DFT results

Formula, Symmetry, Case, Functional, Volume [Å³ per atom]
2H-tin disulfide, P-3m1, "biaxial ε_∥ = +0.5%, (0001) plane", PBE+D3(BJ), 22.6